r2SCAN meta-GGA gives a Zn atom (bonded to 5 O; 2.74 Å from the defect) at interstitial H (charge +1; as a hydroxyl; nearest metals Ga at 2.3 Å, Zn at 2.5 Å, Zn at 2.5 Å, In at 2.6 Å and Zn at 2.7 Å) in InGaZnO4 in the amorphous phase (remark: such values missed their lab check; a learned potential made the glass) a QCC C_Q for Zn-67 of -15.1 MHz and an EFG asymmetry parameter η of 0.54.